Calculated properties

(112̄0) CdZn₂S₂Se surface (R3m, #160), 5.9 Å thick; GW (G₀W₀@PBEsol); calculated electronic band gap: 3.88 eV
BaBi2O4 (C2/m); r2SCANh; calculated electronic band gap: 3.68 eV
Ca₂Pd₄InSn, (101̄0)-oriented slab, ~8 Å thick; HSE12s; calculated electronic band gap: 0.00 eV
V₄Mo, (0001)-oriented slab, t_film ≈ 9 Å, surface ∥ parent {111}_cubic, outermost V → Nb; HSE06; calculated electronic band gap: 0.00 eV
IrSbP (P21/c); sX-LDA; calculated electronic band gap: 0.91 eV
ordered ZrTe₀.₅Se₀.₅ (Amm2, #38); r2SCAN; calculated electronic band gap: 0.00 eV
ScPt2In (Fm-3m), (110) surface, 4.6 Å film; HSE06; calculated electronic band gap: 0.00 eV
Pb3CdSeTe3 (Cm), (010) surface, 11.0 Å film; HSE06; calculated electronic band gap: 1.04 eV
(010) NbVO₅ surface (P2₁/m, #11), 3.7 Å thick; HSE06; calculated electronic band gap: 3.90 eV
(010) Ga₂Ge₂O₇ surface (C2/m, #12), 4.3 Å thick; HSE06; calculated electronic band gap: 3.78 eV
IrRuNi₆Ge₂Si₆ (R3, #146); LDA; calculated electronic band gap: 0.00 eV
BaAu3Si (R3m); HSE03; calculated electronic band gap: 0.00 eV